Simulation summary

bare Cu₂O(111) surface, ordered monolayer of the carboxylic acid C9H18O2 (R-COOH → RCOO* + H*, R = octyl, H* on a surface anion)
functional: r2SCAN+rVV10 on rev-vdW-DF2 geometries
remark: this kind of calculation missed its lab check; a non-stoichiometric surface may be more stable; at one density or more, not every molecule is bonded to the surface; at one density or more, protons moved, so the layer isn't quite the equation's product; at one density or more, includes a rearrangement of the surface
optimal packing density in terms of energy per molecule, comparing 3.23 and 4.84: 3.23 molecules/nm²

bare (001) surface of the monoclinic polymorph of HfO₂, ordered monolayer of the amine C4H11N (R-NH2 → RNH2*, R = butyl)
functional: optB88-vdW on rev-vdW-DF2 geometries
remark: this kind of calculation missed its lab check; at one density or more, includes a rearrangement of the surface
optimal packing density in terms of energy per molecule, comparing 2.53 and 3.79: 2.53 molecules/nm²

pristine W(110), ordered monolayer of the phosphonic acid C6H7O3P (R-PO(OH)2 → RPO3H* + ½ H2, R = phenyl)
functional: optB88-vdW on rev-vdW-DF2 geometries
remark: this kind of calculation missed its lab check
most stable coverage by energy per molecule (among 3.54, 4.04 and 4.72): 4.72 molecules/nm²

bare Ru(0001), ordered monolayer of the phosphonic acid C11H25O3P (R-PO(OH)2 → RPO3H* + ½ H2, R = undecyl)
functional: optB88-vdW on rev-vdW-DF2 geometries
remark: this kind of calculation missed its lab check
most stable coverage by energy per molecule (among 3.17, 3.97 and 4.54): 4.54 molecules/nm²

bare (001) surface of the monoclinic polymorph of WO₃, ordered monolayer of the thiol C2H6S (R-SH → RS* + H*, R = ethyl, H* on a surface anion)
functional: optB88-vdW on rev-vdW-DF2 geometries
remark: this kind of calculation missed its lab check; at one density or more, protons moved, so the layer isn't quite the equation's product
optimal packing density in terms of energy per molecule, comparing 1.84 and 3.69: 3.69 molecules/nm²

bare TiN(100) surface, ordered monolayer of the alkyne C10H18 (R-C≡CH → RCC* + ½ H2, R = octyl)
functional: r2SCAN+rVV10 on rev-vdW-DF2 geometries
remark: this kind of calculation missed its lab check
most stable coverage by energy per molecule (among 3.2, 3.74 and 4.48): 3.74 molecules/nm²

H-capped Si(111) (every first-layer Si bearing a single H), ordered monolayer of the alkene C12H7F17 (Si-H* + R-CH=CH2 → Si-CH2CH2R*, R = 1H,1H,2H,2H-perfluorodecyl)
functional: r2SCAN+rVV10 on rev-vdW-DF2 geometries
remark: this kind of calculation missed its lab check
most stable coverage by energy per molecule (among 2.23, 2.61 and 3.13): 3.13 molecules/nm²

bare anatase TiO₂(101) slab, ordered monolayer of the phosphonic acid C2H7O3P (R-PO(OH)2 → RPO3H* + H*, R = ethyl, H* on a surface anion)
functional: BEEF-vdW on rev-vdW-DF2 geometries
remark: this kind of calculation missed its lab check; at one density or more, protons moved, so the layer isn't quite the equation's product
most stable coverage by energy per molecule (among 2.58, 3.45 and 5.17): 3.45 molecules/nm²